Calculated properties

At the DFT (PBEsol) level, a neutral Se vacancy (VSe) (site 2 of 2) in MgSc$_5$Se$_6$ [C2/m] (36 atoms per supercell, pure elements as reference) shows a ΔE$_f$ of 3.4 eV.

At the AM05 level, a neutral W vacancy (Vac$_{W}$) (site 2 of 3) in VW$_3$N$_4$ [Pmm2] (32 atoms per supercell, pure elements as reference) (remark: doubtful: it includes the strain energy of another functional's geometry) shows a ΔE$_f$ of -1.3 eV.

At the PET-OMat-S (machine-learned potential) level, a neutral Sb vacancy (VSb) in Pd$_7$InSb$_2$ [I4/mmm] (30 atoms per supercell, pure elements as reference) shows a ΔE$_f$ of 2.7 eV.

At the rMS-RPBEl level, a neutral Pb-on-Na antisite in NaIrPb2O6 [R3] (40-atom cell, from the pure elements) (remark: doubtful: it includes the strain energy of another functional's geometry) shows a ΔE$_f$ of 1.8 eV.

According to DFT (r2SCAN), a neutral Ti vacancy (VTi) (next to 8 Ti and 4 Zn) in Ti$_4$Zn [I4/mmm] (supercell size: 25 atoms, chemical potential limit: Ti-rich) has a ΔE$_f$ of 2.1 eV.

At the hybrid DFT (HSE06) level, a neutral W vacancy (VW) (site 1 of 3) in Ta$_2$W$_3$S$_9$Se [R3m] (45 atoms per supercell, pure elements as reference) (remark: doubtful: it includes the strain energy of another functional's geometry) shows a ΔE$_f$ of 6.1 eV.

According to SCAN, a neutral Mg vacancy (VMg) (9-fold site) in Mg$_8$Pd$_2$Sn$_3$ [Cmmm] (26 atoms per supercell, pure elements as reference) (remark: doubtful: it includes the strain energy of another functional's geometry) has a ΔE$_f$ of 0.9 eV.

At the hybrid DFT (HSE06) level, a neutral Cd vacancy (VCd) (site 2 of 2) in Mg$_3$Cd$_2$HgS$_6$ [Cm] (36 atoms per supercell, pure elements as reference) (remark: doubtful: it includes the strain energy of another functional's geometry) shows a ΔE$_f$ of 5.2 eV.

At the DFT (r2SCAN) level, neutral As on the In site (AsIn) in InAl$_3$AsSb$_3$ [Amm2] (32 atoms per supercell, pure elements as reference) shows a ΔE$_f$ of 1.8 eV.

According to hybrid DFT (HSE06), a neutral C vacancy (VC) (next to 1 Cr, 3 Hf and 2 Ti) in Hf$_4$TiCrC$_4$ [C2/m] (30 atoms per supercell, pure elements as reference) (remark: doubtful: it includes the strain energy of another functional's geometry) has a ΔE$_f$ of 2.2 eV.

At the DFT (r2SCAN) level, a neutral Rb vacancy (VRb) (13-fold site) in Rb$_5$RhSeO$_2$ [P4/mmm] (36 atoms per supercell, pure elements as reference) shows a ΔE$_f$ of 1.9 eV.

At the DFT (r2SCAN) level, neutral C in an interstitial position (C$_{i}$) in MgIn$_2$Bi [P4/mmm] (32 atoms per supercell, pure elements as reference) (remark: doubtful) shows a ΔE$_f$ of 3.0 eV.

According to optB88-vdW, neutral Sb on the Hf site (SbHf) in HfSb$_2$ [P4/nmm] (supercell size: 24 atoms, chemical potential limit: Sb-rich) (remark: doubtful: it includes the strain energy of another functional's geometry) has a ΔE$_f$ of 1.8 eV.

According to DFT (r2SCAN), a neutral Nb vacancy in TaNbN2 [P-3m1] (36-atom cell, from the pure elements) has a ΔE$_f$ of 2.7 eV.

According to r2SCAN+rVV10, a neutral Ge vacancy (VGe) (site 4 of 7) in Ge$_7$Si [Pm] (supercell size: 32 atoms, chemical potential limit: Si-rich) has a ΔE$_f$ of 2.9 eV.

According to optB88-vdW, a neutral I vacancy (VI) in TlMnSbI$_6$ [P312] (27 atoms per supercell, pure elements as reference) (remark: doubtful: it includes the strain energy of another functional's geometry) has a ΔE$_f$ of 2.3 eV.

According to DFT (PBEsol), the neutral La self-interstitial (La$_{i}$) in La$_6$Al$_2$O [Fm$\bar{3}$m] (36 atoms per supercell, pure elements as reference) (remark: doubtful) has a ΔE$_f$ of 1.7 eV.

According to hybrid DFT (HSE06), neutral Ni on the Co site (NiCo) in LaCoNi [P$\bar{6}$m2] (24 atoms per supercell, pure elements as reference) (remark: doubtful: it includes the strain energy of another functional's geometry) has a ΔE$_f$ of -1.4 eV.

At the TPSS level, a neutral Sb vacancy (VSb) (site 5 of 5) in Ga$_4$Al$_2$AsSb$_5$ [P1] (36 atoms per supercell, pure elements as reference) (remark: doubtful: it includes the strain energy of another functional's geometry) shows a ΔE$_f$ of 2.6 eV.

According to optB86b-vdW, a neutral Ti vacancy (8-fold site) in Ti5P3 [P63/mcm] (32-atom cell, P-rich) (remark: doubtful: it includes the strain energy of another functional's geometry) has a ΔE$_f$ of -0.2 eV.

At the mBEEF level, a neutral Ni vacancy (site 4 of 4) in Ir3PtNi4Si8 [Pm] (32-atom cell, from the pure elements) (remark: doubtful: it includes the strain energy of another functional's geometry) shows a ΔE$_f$ of 2.2 eV.

At the r2SCAN+rVV10 level, a neutral As vacancy (VAs) (9-fold site) in Zr$_2$TiPdNi$_3$As$_4$ [P1] (33 atoms per supercell, pure elements as reference) shows a ΔE$_f$ of 3.5 eV.

According to hybrid DFT (HSE06), neutral In on the Ta site (InTa) in TaFe$_4$In [F$\bar{4}$3m] (24 atoms per supercell, pure elements as reference) (remark: doubtful: it includes the strain energy of another functional's geometry) has a ΔE$_f$ of 0.7 eV.

According to mBEEF, a neutral Te vacancy (site 1 of 2) in Pb5HgTe6 [C2/m] (36-atom cell, from the pure elements) (remark: doubtful: it includes the strain energy of another functional's geometry) has a ΔE$_f$ of 0.4 eV.

At the hybrid DFT (HSE06) level, a neutral P vacancy (VP) (site 5 of 5) in Ta$_3$Nb$_5$P$_8$ [P1] (32 atoms per supercell, pure elements as reference) (remark: doubtful: it includes the strain energy of another functional's geometry) shows a ΔE$_f$ of 4.8 eV.

According to DFT (PBEsol), a neutral Ir vacancy (VIr) in Sc$_4$IrZn$_3$ [P4/mmm] (32 atoms per supercell, pure elements as reference) has a ΔE$_f$ of 2.8 eV.

At the vdW-DF-cx level, a neutral O vacancy (VO) (site 4 of 8) in Mg$_3$Ga$_2$GeO$_8$ [Cm] (28 atoms per supercell, pure elements as reference) (remark: doubtful: it includes the strain energy of another functional's geometry) shows a ΔE$_f$ of 5.9 eV.

According to DFT (PBEsol), a neutral Al vacancy (VAl) (12-fold site) in ScCoAl$_5$ [P4/mmm] (28 atoms per supercell, pure elements as reference) has a ΔE$_f$ of 2.0 eV.

According to hybrid DFT (HSE06), a neutral Si vacancy (VSi) (site 1 of 2) in TiSi$_3$O$_8$ [C2] (24 atoms per supercell, pure elements as reference) (remark: doubtful: it includes the strain energy of another functional's geometry) has a ΔE$_f$ of 17.0 eV.

At the hybrid DFT (HSE06) level, neutral As on the Mn site (AsMn) in BaMn$_2$As$_2$O [P4/mmm] (24 atoms per supercell, pure elements as reference) (remark: doubtful: it includes the strain energy of another functional's geometry) shows a ΔE$_f$ of 3.0 eV.

At the DFT (PBEsol) level, a neutral Mo vacancy (VMo) (14-fold site) in Hf$_5$Mo$_5$Ge$_6$ [P321] (32 atoms per supercell, pure elements as reference) shows a ΔE$_f$ of 0.8 eV.

At the r2SCAN+SOC level, a neutral H interstitial in Sc2HfS4 [Cmmm] (28-atom cell, from the pure elements) (remark: doubtful: it includes the strain energy of another functional's geometry) shows a ΔE$_f$ of 0.7 eV.